Computed values

Mg₂BiO₄ (I4₁/amd, No. 141), V_Bi (q = 0) defect, calculated in a cell of 28 atoms | EV93 | electronic DOS in a window of about ±0.4 eV centered on the Fermi energy: 0.319 states/eV per atom
ZrTiV₂Si₈ (P1, No. 1) | DFT (r2SCAN) | electronic DOS in a window of about ±0.4 eV centered on the Fermi energy: 0.441 states/eV per atom
CaGa₄ (Fmmm, No. 69) | MS-PBEl | electronic DOS in a window of about ±0.4 eV centered on the Fermi energy: 0.229 states/eV per atom
CoNi₂Au₃Sn₆ (C2/m, No. 12) | DFT (LDA) | electronic DOS in a window of about ±0.4 eV centered on the Fermi energy: 0.497 states/eV per atom
Hf₂CuAs₄ (P-4m2, No. 115), Zn_Cu defect, substituted fraction x = 1/4 | hybrid DFT (HSE06) | electronic DOS in a window of about ±0.4 eV centered on the Fermi energy: 0.168 states/eV per atom
Pt₃Au₂ (P-3m1, No. 164), Ag_Au defect, substituted fraction x = 1/14 | DFT (r2SCAN) | electronic DOS in a window of about ±0.4 eV centered on the Fermi energy: 0.871 states/eV per atom
WMoSTe₃ (Pm, No. 6), V_S (q = 0) defect (next to 2 Mo and 1 W), calculated in a cell of 24 atoms | DFT (LDA) | electronic DOS in a window of about ±0.4 eV centered on the Fermi energy: 0.411 states/eV per atom
Zr₂Ta₃C₅ (R-3m, No. 166), O_C defect (site 3 of 3), doped with 6.67% oxygen | hybrid DFT (HSE06) | electronic DOS in a window of about ±0.4 eV centered on the Fermi energy: 0.188 states/eV per atom
BaAu₂GaAl (I-4m2, No. 119) | DFT-PBEsol | electronic DOS in a window of about ±0.4 eV centered on the Fermi energy: 0.523 states/eV per atom
W₅MoIr₅Cu (Pm, No. 6), vanadium atom occupying a W lattice site (site 5 of 5), substituted fraction x = 1/10 | DFT (r2SCAN) | electronic DOS in a window of about ±0.4 eV centered on the Fermi energy: 0.603 states/eV per atom
NpSn3 (P4/mmm), Ca substituting for Np, 1 in 8 | DFT (r2SCAN) | electronic DOS in a window of about ±0.4 eV centered on the Fermi energy: 0.693 states/eV per atom | electron spin polarization in an energy window around E_F: 12.57 % | total spin magnetic moment of the cell: 3.627 μB | max. atomic spin moment m_s: 3.957 μB
ordered Sn₀.₅Ge₀.₂₅Si₀.₂₅ (Pm, No. 6) | DFT-PBEsol | electronic DOS in a window of about ±0.4 eV centered on the Fermi energy: 0.096 states/eV per atom
Hf₂In₄Ga (P4/mbm, No. 127), Gaᵢ (q = 0) defect, calculated in a cell of 28 atoms | DFT (LDA) | electronic DOS in a window of about ±0.4 eV centered on the Fermi energy: 0.432 states/eV per atom
Y₂TiPd₉ (P4/mmm, No. 123), Yᵢ (q = 0) defect, calculated in a cell of 24 atoms | DFT-PBEsol (remark: doubtful: the cell's symmetry or starting geometry may have kept it from a lower structure) | electronic DOS in a window of about ±0.4 eV centered on the Fermi energy: 0.333 states/eV per atom
LaPd4Se2 (P42/mnm), K substituting for La, 1 in 4 | r²SCAN+rVV10 | electronic DOS in a window of about ±0.4 eV centered on the Fermi energy: 0.509 states/eV per atom
IrCu₂Al₃ (P4/mmm, No. 123), Nᵢ (q = 0) defect, calculated in a cell of 24 atoms | rVV10 | electronic DOS in a window of about ±0.4 eV centered on the Fermi energy: 0.285 states/eV per atom
Ti₆PdBi (Pm-3, No. 200) | hybrid DFT (HSE06) | electronic DOS in a window of about ±0.4 eV centered on the Fermi energy: 0.681 states/eV per atom
Sc₃Se (Pnma, No. 62), V_Se (q = 0) defect, calculated in a cell of 32 atoms | DFT-PBEsol | electronic DOS in a window of about ±0.4 eV centered on the Fermi energy: 1.171 states/eV per atom
BaZn2Bi2 (P-3m1), In substituting for Zn, 1 in 12 | DFT-PBEsol | electronic DOS in a window of about ±0.4 eV centered on the Fermi energy: 0.179 states/eV per atom
Zr₄NiS₈ (C2/m, No. 12), V_S (q = 0) defect (site 3 of 3), calculated in a cell of 26 atoms | hybrid DFT (HSE06) | electronic DOS in a window of about ±0.4 eV centered on the Fermi energy: 0.304 states/eV per atom
Co3AuN (Pm-3m) | DFT (LDA) | electronic DOS in a window of about ±0.4 eV centered on the Fermi energy: 1.125 states/eV per atom | electron spin polarization in an energy window around E_F: -59.35 % | max. atomic spin moment m_s: 1.285 μB | MAE (positive for easy axis): 0.000 meV atom⁻¹ | magnetocrystalline anisotropy energy density (positive for an easy axis): 0.000 MJ/m³ | μ_orb of the most magnetic element: 0.029 μB
ordered Sn₀.₄Ge₀.₆ (C2/c, No. 15) | DFT-PBEsol | electronic DOS in a window of about ±0.4 eV centered on the Fermi energy: 0.117 states/eV per atom
Nb₂SSeTe₂ (P3m1, No. 156), V_Se (q = 0) defect, calculated in a cell of 24 atoms | HSE06+D3(BJ) (remark: doubtful: the cells may differ in a second way, such as a distortion that only some of them made, so their differences needn't come from the stated change) | electronic DOS in a window of about ±0.4 eV centered on the Fermi energy: 0.374 states/eV per atom
BaCaNi2Si2 (P4mm) | TM | electronic DOS in a window of about ±0.4 eV centered on the Fermi energy: 0.715 states/eV per atom
ZrTi₆Sn₄ (R-3m, No. 166) | hybrid DFT (HSE06) | electronic DOS in a window of about ±0.4 eV centered on the Fermi energy: 0.671 states/eV per atom
Sr8PtBi5 (I-4), neutral Bi-on-Sr antisite (3-fold site), 28-atom cell | DFT (r2SCAN) | electronic DOS in a window of about ±0.4 eV centered on the Fermi energy: 0.454 states/eV per atom
TbCuSi (P6₃/mmc, No. 194), Si_Cu (q = 0) defect, calculated in a cell of 24 atoms | DFT-PBEsol | electronic DOS in a window of about ±0.4 eV centered on the Fermi energy: 2.421 states/eV per atom | electron spin polarization in an energy window around E_F: -79.55 % | total spin magnetic moment of the cell: 48.51 μB | max. atomic spin moment m_s: 5.950 μB
Ca₂Rh₄InGa₃ (P-4m2, No. 115), In_Rh (q = 0) defect (site 1 of 3), calculated in a cell of 30 atoms | r²SCAN+SOC | electronic DOS in a window of about ±0.4 eV centered on the Fermi energy: 0.429 states/eV per atom
Ti₅Rh (P4/mmm, No. 123) | hybrid DFT (HSE06) | electronic DOS in a window of about ±0.4 eV centered on the Fermi energy: 0.774 states/eV per atom
La₈Sb₅Te (I-4, No. 82), V_Sb (q = 0) defect (site 1 of 2), calculated in a cell of 28 atoms | DFT (LDA) | electronic DOS in a window of about ±0.4 eV centered on the Fermi energy: 1.069 states/eV per atom
TiRh₃ (Pm-3m, No. 221), Mo_Rh defect, substituted fraction x = 1/24 | DFT (r2SCAN) | electronic DOS in a window of about ±0.4 eV centered on the Fermi energy: 0.781 states/eV per atom
Ga₄N₂AsSb (P-4m2, No. 115), Ga_Sb (q = 0) defect, calculated in a cell of 32 atoms | DFT (r2SCAN) (remark: doubtful) | electronic DOS in a window of about ±0.4 eV centered on the Fermi energy: 0.178 states/eV per atom